First-principles data

| crystal | case | theory | remark | initial-state O 1s binding-energy shift (relative to its element's mean in the defect-free film) [eV] |
|---|---|---|---|---|
| low-density amorphous InGaZnO4 (5.24 g/cm³) | O atom (neighbours Ga at 1.87 Å (which has 4 O), Zn at 2.08 Å (4 O), Zn at 2.13 Å (4 O), In at 2.19 Å (6 O)), defect-free, quenched sample 2 | r²SCAN | not checked against measurements; a learned potential made the glass | 0.30 |